DFT results

## rutile HfO2
PBE0 results
theoretical band gap: 6.4 eV
experiment: HfO2 (phase not stated): band gap = 5.8 eV (approximate value)

## B4AsP3 (No. 31)
HSE06 hybrid DFT results
formation energy: -0.4 eV/atom

## delafossite AgGaO2 (No. 166)
TASK results
theoretical excess of the least direct gap over the band gap in TASK: 1.24 eV

## Ba10HgPtV6O24 (No. 143)
r²SCAN+U results
energy above competing phases: 37 meV/atom